When B27 titanium monosilicide (pressure: 10 GPa) is calculated with MS2, the calculated bandgap is 0.00 eV. As measured, TiSi (Pnma) at ambient pressure has a band gap of 0 eV (metallic, no gap).